Computed values

| Formula | Symmetry | Case | Functional | Defect formation enthalpy ΔH$_{f}$ [eV] |
|---|---|---|---|---|
| shandite-type Ni$_{3}$S$_{2}$Sn$_{2}$ | R-3m | Va$_{\mathrm{Sn}}^{0}$ defect, site 3a at 0 0 0, Sn-rich | DFT (r2SCAN) | 1.07 |
| orthorhombic LaOS | Cmce | Va$_{\mathrm{S}}^{0}$ defect, S-rich | DFT (r2SCAN) | 0.75 |
| hexagonal CuLaSi | P6$_{3}$/mmc | Va$_{\mathrm{Si}}^{0}$ defect, Si-rich | DFT (r2SCAN) | 2.65 |
| La2ScMgO | P4/mmm | neutral Sc vacancy, Sc-rich | DFT (r2SCAN) | 1.52 |
| monoclinic CrO$_{7}$P$_{2}$ | P2$_{1}$ | Va$_{\mathrm{Cr}}^{0}$ defect, Cr-rich | r2SCAN+U | 11.91 |
| orthorhombic La$_{3}$Ni$_{3}$Zn | Cmcm | Va$_{\mathrm{Ni}}^{0}$ defect, site 8f at 0 0.43 0.58, Ni-rich | DFT (r2SCAN) | 0.88 |
| Hf3Co8Cu | R3m | neutral Hf vacancy, site 3a at 0 0 0.51, Hf-rich | DFT (r2SCAN) | 2.67 |
| Nb5Ru4Si4 | I4/m | neutral Si vacancy, Si-rich | DFT (r2SCAN) | 3.82 |
| monoclinic ferric niobate | C2/m | Va$_{\mathrm{Fe}}^{0}$ defect, Fe-rich | r2SCAN+U | 8.45 |
| Cr2As | P4/nmm | neutral Cr vacancy, site 2a at 0.75 0.25 0, Cr-rich | DFT (r2SCAN) | 0.21 |
| chalcopyrite magnesium germanium diarsenide | - | Va$_{\mathrm{Mg}}^{0}$ defect, Mg-rich | DFT (r2SCAN) | 3.47 |
| Ba2SrCu3F14 | C2/c | neutral F vacancy, site 8f at 0.25 0.45 0.43, F-rich | DFT (r2SCAN) | 2.26 |